Calculated properties

[DFT-r2SCAN] oxygen-vacancy–sulfur complex near the interface of an amorphous Al2O3 film on amorphous InGaZnO4, 5.1 Å into the amorphous Al2O3 from interface 1 (remark: one site in one model; one charge is only metastable; the glass itself may hold the carrier; the passivant doesn't stay bonded at the defect; the defect moves or rebonds away from this site; includes a wider rearrangement of the stack; the same calculation in HSE06 missed its lab check): transition level above valence band of amorphous InGaZnO4 (+5/+4) = -0.48 eV
[ωB97M-V/SMD//B3LYP-D4] Si–Ge bond cleavage in Si(GeH3)(OH)F-GeH3 (a cluster model of SiGe) by HF2⁻ in aqueous solution, 3 further explicit waters, etchant at 1 mol/L, associative path (remark: this method missed its lab check; the vibrations don't confirm a saddle; ωB97M-V's barriers for Ge and SiGe are far above those from measured etch rates): gas-phase electronic part of the Gibbs energy barrier at 25 °C = -87.9 kJ/mol, continuum solvation part of the Gibbs energy barrier at 25 °C = 63.2 kJ/mol, zero-point part of the Gibbs energy barrier at 25 °C = 5.7 kJ/mol, thermal enthalpy part of the Gibbs energy barrier at 25 °C = 0.2 kJ/mol, entropic (-TΔS) part of the Gibbs energy barrier at 25 °C = 53.9 kJ/mol
[harmonic transition-state theory on rev-vdW-DF2] the reaction Al(C2H5)I* → Al(C2H5)* + I* on Al-terminated D023-ZrAl3(110) (remark: this method missed its lab check on barriers; no saddle was found on the path): log10 of the backward rate constant in s⁻¹ (300 °C, per site at unit coverages) = 11.9
[r²SCAN-D4//ωB97X-D3(BJ)] gas-phase ion-pair formation e⁻ + Hf(NMe2)(OH)3 → Hf(OH)3⁻ + NMe2⁺ (rearranged) + e⁻ (remark: not checked against measurements): thermochemical threshold energy at 0 K = 9.38 eV
[TASK] nitrogen dangling bond with three Ga neighbours plus an added F atom, near the interface of SiO2 grown on the polar faces of GaN, 1.1 Å into the GaN from interface 2, the N face, (000-1), of GaN against SiO2 (remark: one site in one model; a lower structure may be missing; the passivant doesn't stay bonded at the defect; the defect moves or rebonds away from this site; a nearby site is lower; a lower state of another sort isn't counted; the same calculation in HSE06 missed its lab check): transition level above valence band of GaN (0/-1) = 0.47 eV
[ωB97M-V/SMD//B3LYP-D4] first intermediate in the aqueous cleavage of the Si-O bond of Si(NH2)2(OH)-OSiH3 (a cluster model of silicon oxynitride) by HO2⁻ (keeping its O-O bond), 3 further explicit waters, etchant at 1 mol/L, associative path; at this point: adduct: Si-O Wiberg bond order (bond to the leaving group) = 0.49, intrinsic atomic orbital charge on the central Si = 1.79 e, intrinsic atomic orbital charge on the leaving O = -1.02 e
[optB88-vdW//rev-vdW-DF2] atomic O on Me-amd/Rh(111) (2.5 Me-amd per nm²), 1.57 nm² cell, Me-amd: N,N'-dimethylacetamidinate (remark: the same calculation in rev-vdW-DF2 missed its lab check on clean surfaces): formation energy (against H2O(g) and H2(g)) = 0.10 eV
[ωB97M-V with measured sublimation enthalpies] reaction 1/3 AlH3(N(CH3)3)(g) + 1/4 [CuCl]4(g) → Cu(s) + 1/3 AlCl3(g) + 1/3 N(CH3)3(g) + 1/2 H2(g) (remark: this method missed its lab check): reaction enthalpy at 298 K = -0.97 eV